- CsInPb₂F₆ (R3): DFT (PBEsol) heat of formation -2.2 eV atom⁻¹
- Cu₅ZnO₆ (Amm2): RPBE+D3 (remark: doubtful: it includes the strain energy of another functional's geometry) heat of formation -0.5 eV atom⁻¹
- Pb₂Zr₂N₃F₃ (Pmmm), under an applied pressure of 5 GPa: r²SCAN+rVV10 cell volume per atom 14 Å³/atom
- IrCu (Pm-3m): DFT (PBEsol) near-Fermi-level density of states (DOS, window half-width ≈ 0.2 eV) 1.749 states/eV per atom, average v_F 3.114 10⁵ m/s, relative energy E_rel (reference: C2/m structure) -166.3 meV atom⁻¹
- Na₂MgSe₂ (Ibam), -2.4% [001] uniaxial strain: DFT (PBEsol) low-frequency dielectric constant 13
- MnFe₃Ni₄ (P2/m): LAK near-Fermi-level density of states (DOS, window half-width ≈ 0.2 eV) 0.516 states/eV per atom, spin polarization near the Fermi level -51.17 %, largest local magnetic moment (spin contribution) 3.489 μB
- Sr₂HfSnO₆ (P4/mbm): MACE-MPA-0 (machine-learned potential) heat of formation -3.0 eV atom⁻¹
- Pt₅AgCu₃Al₃ (P2/m), biaxial ε_∥ = -2%, (100) plane: EAM (force field) (remark: doubtful: it relaxed to a cell whose proportions differ from the given one's by over 8%) strain energy per atom 8.169 meV atom⁻¹, mean in-plane stress (negative in compression) -4.616 GPa
- Y₄HfZrSi₂O₁₄ (Cm): SevenNet-l3i5 (machine-learned potential) heat of formation -3.3 eV atom⁻¹
- WMo (Cmmm), +1.5% biaxial strain in the (010) plane, other dimensions held: DFT (PBE) near-Fermi-level density of states (DOS, window half-width ≈ 0.2 eV) 0.549 states/eV per atom, average v_F 7.425 10⁵ m/s, mean in-plane stress (negative in compression) 9.025 GPa
- CaZnO₂ (P4̄m2): optB88-vdW frequency of the lowest Γ-point optical mode (negative values denote imaginary frequencies) 185.5 cm⁻¹
- ZnTe (P63mc), +2% biaxial strain in the (0001) plane, other dimensions held: DFT-LDA strain energy per atom 8.009 meV atom⁻¹, mean in-plane stress (negative in compression) 2.196 GPa